Simulation summary

Formula; System; Functional; Remark; Result
indium gallium oxide (amorphous, 2 In per 1 Ga); "In atom (bonded to 5 O; 3.90 Å from the defect) at an O vacancy holding one H (charge -1; as H on metal; the missing O was bonded to 2 In and 2 Ga; nearest metals In at 1.9 Å, Ga at 2.1 Å, In at 2.2 Å, Ga at 2.3 Å and Ga at 3.4 Å)"; HSE06 on r²SCAN geometries; "such values missed their lab check, which had only other elements; a learned potential made the glass; it may ionize in a larger cell; metals trap two of the electrons, and in HSE06 such forms are almost never as stable as charge +1; includes a lasting rearrangement of the glass"; quadrupole coupling C_Q of ¹¹⁵In -339 MHz
amorphous In-Ga-Zn oxide (In:Ga:Zn = 5:1:3); "In atom (bonded to 5 O; 3.96 Å from the defect) at interstitial H (charge -1; as H on metal; nearest metals In at 1.8 Å, In at 1.9 Å, Zn at 2.7 Å, Zn at 3.4 Å and In at 3.4 Å)"; HSE06 on r²SCAN geometries; "such values missed their lab check, which had only other elements; a learned potential made the glass; usually not the lowest form at this charge; includes a lasting rearrangement of the glass"; quadrupole coupling C_Q of ¹¹⁵In 306 MHz
indium zinc oxide (amorphous, 1 In per 1 Zn); In atom (bonded to 5 O at 2.07 to 2.20 Å), pristine, quenched model 5; r²SCAN with semicore states; "such values missed their lab check, which had only other elements; a learned potential made the glass"; quadrupole coupling C_Q of ¹¹⁵In -91 MHz
amorphous In-Ga oxide (In:Ga = 3:1); In atom (bonded to 6 O at 2.10 to 2.36 Å) (the 2nd highest in coupling of 3 such), defect-free, quenched sample 8; r²SCAN with semicore states; "such values missed their lab check, which had only other elements; a learned potential made the glass"; quadrupole coupling C_Q of ¹¹⁵In -205 MHz
amorphous InGaZnO4 generated with a cooling rate of 3 K/ps; "In atom (bonded to 6 O; 3.88 Å from the defect) at an O vacancy holding two H (charge 0; as two H on metals; the missing O was bonded to 2 In and 2 Zn; nearest metals In at 2.0 Å, Zn at 2.0 Å, Zn at 2.2 Å, In at 2.7 Å and Ga at 3.3 Å)"; HSE06 on r²SCAN geometries; "such values missed their lab check, which had only other elements; a learned potential made the glass; the sign means little, as η is near 1"; quadrupole coupling C_Q of ¹¹⁵In 130 MHz
non-crystalline In–Ga–Zn oxide with [In]:[Ga]:[Zn] = 2:1:1; "In atom (with a share of the trapped electrons; neighbours O at 2.12, 2.14, 2.16 and 2.45 Å; nearest metal Zn at 2.75 Å; 3.15 Å from the defect) at interstitial H (charge -1; as a hydroxyl; nearest metals Zn at 2.4 Å, Zn at 2.4 Å, Ga at 2.8 Å, In at 2.9 Å and Ga at 3.0 Å)"; LAK on r²SCAN geometries; "such values missed their lab check, which had only other elements; a learned potential made the glass; it may ionize in a larger cell; metals trap two of the electrons, and in HSE06 such forms are almost never as stable as charge +1; the sign means little, as η is near 1"; "quadrupole coupling C_Q of ¹¹⁵In -275 MHz; field-gradient asymmetry η 0.96"
non-crystalline In–Ga–Zn oxide with [In]:[Ga]:[Zn] = 2:1:2; "In atom (bonded to 6 O; 3.72 Å from the defect) at interstitial H (charge +1; as a hydroxyl; nearest metals Zn at 2.5 Å, In at 2.7 Å, Zn at 2.7 Å, In at 2.8 Å and In at 3.5 Å)"; LAK on r²SCAN geometries; "such values missed their lab check, which had only other elements; a learned potential made the glass; includes a lasting rearrangement of the glass; the sign means little, as η is near 1"; quadrupole coupling C_Q of ¹¹⁵In -78 MHz
amorphous In-Ga oxide (In:Ga = 1:5); "In atom (bonded to 5 O and 1 H; to 5 O without the defect; 2.33 Å from the defect) at an O vacancy holding two H (charge 0; as two H on metals; the missing O was bonded to 1 In and 2 Ga; nearest metals Ga at 2.0 Å, In at 2.0 Å, Ga at 2.4 Å, Ga at 3.0 Å and Ga at 3.2 Å)"; HSE06 on r²SCAN geometries; "such values missed their lab check, which had only other elements; a learned potential made the glass"; quadrupole coupling C_Q of ¹¹⁵In -280 MHz
amorphous In-Ga-Zn oxide (In:Ga:Zn = 3:1:2); "In atom (bonded to 6 O; 2.49 Å from the defect) at interstitial H (charge +1; as a hydroxyl; nearest metals In at 2.5 Å, Ga at 2.5 Å, In at 2.6 Å, In at 2.7 Å and Zn at 2.8 Å)"; r²SCAN; "such values missed their lab check, which had only other elements; a learned potential made the glass"; "quadrupole coupling C_Q of ¹¹⁵In -191 MHz; field-gradient asymmetry η 0.80"
non-crystalline In–Ga–Zn oxide with [In]:[Ga]:[Zn] = 3:2:1; "In atom (bonded to 5 O; to 4 O without the defect; 2.45 Å from the defect) at interstitial H (charge +1; as a hydroxyl; nearest metals In at 2.4 Å, In at 2.6 Å, Ga at 3.0 Å, In at 3.1 Å and In at 3.3 Å)"; HSE06 on r²SCAN geometries; "such values missed their lab check, which had only other elements; a learned potential made the glass"; quadrupole coupling C_Q of ¹¹⁵In -329 MHz
In2O3 in the amorphous phase; "In atom (bonded to 6 O; 3.85 Å from the defect) at an O vacancy holding one H (charge +1; as H on metal; the missing O was bonded to 4 In; nearest metals In at 1.9 Å, In at 2.2 Å, In at 2.2 Å, In at 2.7 Å and In at 3.4 Å)"; r²SCAN; "such values missed their lab check, which had only other elements; a learned potential made the glass"; "quadrupole coupling C_Q of ¹¹⁵In 180 MHz; field-gradient asymmetry η 0.72"
non-crystalline In–Ga–Zn oxide with [In]:[Ga]:[Zn] = 2:1:3; "In atom (bonded to 6 O; 3.69 Å from the defect) at two interstitial H from a split H2 (charge 0; as one H on metal and a hydroxyl; the metals nearest to either H are Zn at 1.7 Å, Zn at 1.8 Å, Zn at 2.2 Å, In at 2.6 Å and In at 2.8 Å)"; LAK on r²SCAN geometries; "such values missed their lab check, which had only other elements; a learned potential made the glass; the sign means little, as η is near 1"; quadrupole coupling C_Q of ¹¹⁵In 91 MHz
indium gallium oxide (amorphous, 1 In per 2 Ga); "In atom (neighbours O at 2.08, 2.19, 2.19, 2.21, 2.27 and 2.47 Å; nearest metal Ga at 3.12 Å; 3.1 Å from the defect) at interstitial H (charge +1; as a hydroxyl; nearest metals Ga at 2.4 Å, In at 2.6 Å, In at 2.7 Å, In at 2.9 Å and Ga at 3.1 Å)"; r²SCAN; "such values missed their lab check, which had only other elements; a learned potential made the glass; the sign means little, as η is near 1"; "quadrupole coupling C_Q of ¹¹⁵In -219 MHz; field-gradient asymmetry η 0.99"
non-crystalline In–Ga–Zn oxide with [In]:[Ga]:[Zn] = 3:1:1; "In atom (bonded to 6 O; to 5 O without the defect; 3.14 Å from the defect) at an O vacancy (charge +2; the missing O was bonded to 4 In; nearest metals In at 2.2 Å, In at 2.6 Å, In at 2.7 Å, In at 3.1 Å and In at 3.6 Å)"; LAK on r²SCAN geometries; "such values missed their lab check, which had only other elements; a learned potential made the glass"; quadrupole coupling C_Q of ¹¹⁵In -285 MHz
non-crystalline In–Ga–Zn oxide with [In]:[Ga]:[Zn] = 5:1:6; "In atom (bonded to 6 O; 3.31 Å from the defect) at an O vacancy with one H 2.6 Å away (charge -1; as H on metal; the missing O was bonded to 2 In and 2 Zn; the metals nearest to the vacant site are In at 1.6 Å, In at 1.9 Å, Zn at 2.6 Å, Zn at 2.7 Å and Zn at 2.9 Å)"; HSE06 on r²SCAN geometries; "such values missed their lab check, which had only other elements; a learned potential made the glass; it may ionize in a larger cell; metals trap two of the electrons, and in HSE06 such forms are almost never as stable as charge +1; the sign means little, as η is near 1"; quadrupole coupling C_Q of ¹¹⁵In -130 MHz
amorphous In-Ga-Zn oxide (In:Ga:Zn = 1:1:4); "In atom (bonded to 6 O; 3.96 Å from the defect) at an O vacancy holding one H (charge -1; as H on metal; the missing O was bonded to 1 In and 2 Zn; nearest metals Zn at 1.6 Å, Zn at 1.8 Å, In at 1.8 Å, In at 2.8 Å and Zn at 2.8 Å)"; r²SCAN; "such values missed their lab check, which had only other elements; a learned potential made the glass; metals trap two of the electrons, and in HSE06 such forms are almost never as stable as charge +1"; "quadrupole coupling C_Q of ¹¹⁵In 169 MHz; field-gradient asymmetry η 0.55"